SrLiSn (space group P63/mmc) / PBEsol / D(E) averaged from about 0.4 eV below to about 0.4 eV above EF: 0.227 states/eV per atom
B2 CoAl / PBE / cell volume per atom: 12 Å3/atom
Ga5AlP2NAs3 (space group Pm) / GFN1-xTB (tight binding) / GH: 33.50 GPa / Young's modulus (Voigt–Reuss–Hill average): 85.91 GPa / highest Γ-point phonon frequency of the simulation cell: 415.2 cm-1 / ν_VRH: 0.282 / Vickers hardness (empirical model): 5.058 GPa / polycrystalline longitudinal sound velocity: 4.992 km s⁻¹
NaPb (space group P4/mmm), (1 1 0)-oriented surface, t_film = 11.9 Å / PBE+SOC / work function Φ: 2.6 eV
MgBe2As2 (space group P-3m1), (11-20)-oriented surface, t_film = 3.8 Å / LDA / ionization energy: 5.5 eV
ordered Sb2Se1.5Te1.5 (space group C2/m), (0 1 0)-oriented surface, t_film = 8.3 Å / PBE / electron affinity χ: 4.0 eV
rhombohedral Sb, neutral interstitial B atom (B(i)), 32-site supercell / vdW-DF-C09 / D(E) averaged from about 0.4 eV below to about 0.4 eV above EF: 0.365 states/eV per atom
AlCu3, (111) film, about 8 Å thick / PBE (remark: doubtful) / D(E) averaged from about 0.2 eV below to about 0.2 eV above EF: 0.385 states/eV per atom
NiAs-type CrTe / r2SCAN / D(E) averaged from about 0.4 eV below to about 0.4 eV above EF: 0.431 states/eV per atom / spin polarisation in the vicinity of the Fermi level: 63.34 % / largest local spin magnetic moment μ_spin: 3.862 μ_B [lab value: ordered moment = 2.45 μB (NiAs type, for Cr)]
In, (001) slab, thickness ≈ 12 Å, Fe substituted for the outermost In / PBE (remark: doubtful) / D(E) averaged from about 0.2 eV below to about 0.2 eV above EF: 0.849 states/eV per atom
B11 TiCu / rev-vdW-DF2 / calculated bandgap energy: 0.0 eV
rock-salt TiN (space group Fm-3m), (110) surface, 7.4 Å film / PBEsol / D(E) averaged from about 0.2 eV below to about 0.2 eV above EF: 0.494 states/eV per atom
CoTi, (110) slab, thickness ≈ 8 Å, Ga substituted for the outermost Ti / PBEsol / work function Φ: 4.9 eV
KTiPBr2 (space group P-6m2), Sn on the P site (Sn(P)), 1 of 7 replaced / r2SCAN / unit-cell edge length a: 4.271 Å / lattice constant c: 9.243 Å / mean dopant-site bond length (CN = 3): 2.840 Å / relative variation of the volume per atom: 2.536 %
La4N3H3 (space group P2/m) / PET-MAD-S 1.6 (machine-learned potential) / formation energy per atom: -1.2 eV/atom
SrMg2 (space group P63/mmc), neutral Sr vacancy (V(Sr)), 36-site supercell / LDA / D(E) averaged from about 0.4 eV below to about 0.4 eV above EF: 0.715 states/eV per atom